DFT results

AlSr, slab model of the (10-10) surface, ≈12 Å thick, Al → In substitution at the outermost Al sites | DFT (PBEsol) | calculated energy band gap 0.00 eV
Ti4C2PSe (11-20) surface (space group P-6m2), 6.4 Å thick film | HSE06 hybrid DFT | calculated energy band gap 0.00 eV
NiHfP (0 1 0) surface (space group Pnma), 5.5 Å thick film | r2SCAN meta-GGA | calculated energy band gap 0.00 eV
CuScOS (space group P4/nmm) | sX-LDA | calculated energy band gap 2.86 eV
BiNiZr (space group Cmcm) | PBEsol+DMFT | calculated energy band gap 0.00 eV
Sr2TeBr2 (space group R-3m), sheet, 2 layers | HSEsol+SOC (remark: doubtful: the result may owe much to the strain of another method's geometry) | calculated energy band gap 3.39 eV
Bi3Ir4AsS4 (space group R3) | MN15 | calculated energy band gap 3.22 eV
ordered AlP0.6As0.4 (0 1 0) surface (space group Cm), 7.8 Å thick film | HISS | calculated energy band gap 2.28 eV
Pt6CrV (space group P4/mmm) | DFT-LDA | calculated energy band gap 0.00 eV
SnAg2La (11-20) surface (space group P63/mmc), 11.9 Å thick film | SOGGA | calculated energy band gap 0.00 eV
CuScBaTe3 (0 1 0) surface (space group P21/m), 8.5 Å thick film | HISS+SOC | calculated energy band gap 2.20 eV
potassium hexafluorophosphate (11-20) surface (space group R-3), 14.6 Å thick film | HSE12s | calculated energy band gap 10.49 eV
Al2VTi (1 0 0) surface (space group I4/mmm), 11.6 Å thick film | r2SCAN+D3(BJ)-ATM | calculated energy band gap 0.00 eV
ZrCaAs2O8 (space group C2/m) | HSE06 hybrid DFT | calculated energy band gap 4.99 eV
CrW3V4 (1 1 0) surface (space group P4/mmm), 6.4 Å thick film | DFT (PBEsol) | calculated energy band gap 0.00 eV
Ti4IrRh (space group P4/mmm), (101) surface, 8.7 Å film | HSEsol+SOC | calculated energy band gap 0.00 eV
PtTa5 (1 1 0) surface (space group C2/m), 6.3 Å thick film | BEEF-vdW | calculated energy band gap 0.00 eV
Ti2V2O7 (0 1 0) surface (space group C2/m), 4.3 Å thick film | DFT (PBEsol) | calculated energy band gap 0.00 eV
HfZnN2 (1 1 0) surface (space group I-42d), 5.0 Å thick film | HSE06 hybrid DFT | calculated energy band gap 2.01 eV
CuPt2Co (1 1 0) surface (space group P4/mmm), 3.8 Å thick film | HSE06 hybrid DFT | calculated energy band gap 0.00 eV
Fe4IrAl5 (space group P4/mmm), (110) surface, 6.1 Å film | r2SCAN meta-GGA | calculated energy band gap 0.00 eV
Cd3Hg2Se5 (space group R3m), (11-20) surface, 4.3 Å film | HSEsol | calculated energy band gap 2.32 eV
Bi2HgSn2 (1 0 0) surface (space group P4/mbm), 8.6 Å thick film | HSEsol+SOC | calculated energy band gap 0.00 eV
strontium metavanadate (0 1 0) surface (space group C2/m), 7.3 Å thick film | HSE06 hybrid DFT | calculated energy band gap 4.13 eV